Simulation summary

| Crystal | Symmetry | Case | Method | Remark | ΔE_f [eV] |
|---|---|---|---|---|---|
| BaLa2S4 | Cmcm | neutral F interstitial, 28-atom cell, from the pure elements | PBEsol | - | -2.14 |
| MgSn2 intermetallic | R32 | neutral vacant tin site (VSn) (next to 4 Mg and 8 Sn), 24-atom cell, Sn-rich | PBEsol | - | 0.53 |
| Cd5Zn5S8Se2 | Cm | neutral vacant sulfur site (VS) (site 4 of 8), 40-atom cell, from the pure elements | HSE06 | doubtful: it includes the strain energy of another functional's geometry | 2.68 |
| tungsten platinum germanide (WPt2Ge3) | Pmc2_1 | neutral vacant germanium site (VGe) (next to 2 Ge, 5 Pt and 1 W), 24-atom cell, from the pure elements | PBEsol | - | 2.58 |